DFT (PBEsol) gives SbInF6 [R-3, no. 148] a formation energy of -2.36 eV per atom.
DFT (PBEsol) gives Ti2FeB6 [R-3m] a formation energy of -0.71 eV per atom.
HSE06 hybrid DFT gives LaIrIn5 [P4/mmm] a formation energy of -0.54 eV per atom.
PET-OMat-S (machine-learned potential) predicts that Ta3W2Mo [P4/mmm, no. 123] has a formation energy of -0.12 eV per atom.
r2SCAN+SOC gives Cd4SSe3 [Pmn21] (remark: doubtful: it includes the strain energy of another functional's geometry) a formation energy of -0.77 eV per atom.
DFT (PBEsol) gives Co2Al2Ge [P-3m1, no. 164] a formation energy of -0.45 eV per atom.
r2SCAN meta-GGA gives Cd2Zn3S3Te2 [R3m, no. 160] a formation energy of -0.69 eV per atom.
PET-MAD-S 1.6 (machine-learned potential) gives Cs3RbAu4 [Pm-3m] a formation energy of -0.26 eV per atom.
SCAN predicts that MgAl2B2O7 [R32] (remark: doubtful: it includes the strain energy of another functional's geometry) has a formation energy of -3.03 eV per atom.
r2SCAN-L predicts that Cd2Zn5O7 [R3m, no. 160] (remark: doubtful: it includes the strain energy of another functional's geometry) has a formation energy of -1.42 eV per atom.
r2SCAN meta-GGA predicts that SrMgSbH [P3m1] has a formation energy of -0.81 eV per atom.
r2SCAN meta-GGA gives BaSrAsI [R3m, no. 160] a formation energy of -1.79 eV per atom.
r2SCAN meta-GGA gives SrIn2SnO6 [R-3, no. 148] a formation energy of -2.10 eV per atom.
LAK predicts that BiTe2 [C2/m, no. 12] (remark: doubtful: it includes the strain energy of another functional's geometry) has a formation energy of -0.07 eV per atom.
HSE06 hybrid DFT predicts that MgAgSe2O6 [C2/m, no. 12] has a formation energy of -0.97 eV per atom.
r2SCAN meta-GGA predicts that KIrS2 [R-3m, no. 166] has a formation energy of -0.89 eV per atom.
MACE-MPA-0 (machine-learned potential) gives ZnGe4O9 [C2, no. 5] a formation energy of -1.66 eV per atom.
DFT (PBEsol) predicts that HfNb2TaC4 [Pmm2, no. 25] has a formation energy of -0.75 eV per atom.
DFT (PBEsol) gives Y3Tl3S3TeSe2 [Cm, no. 8] a formation energy of -1.38 eV per atom.
HSE06 hybrid DFT gives RaSrF2 [R-3m, no. 166] a formation energy of -2.91 eV per atom.
r2SCAN meta-GGA gives PbB2ZrO6 [R-3] a formation energy of -2.71 eV per atom.
DFT (PBEsol) gives Ge3Sn [P-6m2, no. 187] a formation energy of 0.05 eV per atom.
mBEEF predicts that AgCu2Pt [P-6m2, no. 187] has a formation energy of -0.02 eV per atom.
DFT-LDA gives CaAl2SiGeO8 [P3, no. 143] (remark: doubtful: it includes the strain energy of another functional's geometry) a formation energy of -3.07 eV per atom.
r2SCAN meta-GGA gives NbSi [Pnma, no. 62] a formation energy of -0.59 eV per atom.
vdW-DF3-opt2 gives CsYZnSe3 [Cmcm] a formation energy of -1.46 eV per atom.
r2SCAN+D3(BJ) predicts that V2HfWS8 [Pmm2, no. 25] has a formation energy of -1.14 eV per atom.
r2SCAN+D3(BJ) gives TaS2IBr [P-1] a formation energy of -0.99 eV per atom.
WC predicts that LiTaSe2 [P-6m2] has a formation energy of -0.98 eV per atom.
optB88-vdW gives TaTiVN3 [P-6, no. 174] (remark: doubtful: it includes the strain energy of another functional's geometry) a formation energy of -1.34 eV per atom.
r2SCAN+D3(BJ) predicts that Y2H2Te3Se [Pm, no. 6] has a formation energy of -1.06 eV per atom.
DFT-LDA predicts that MgCuGaSe3 [Cm] (remark: doubtful: it includes the strain energy of another functional's geometry) has a formation energy of -0.68 eV per atom.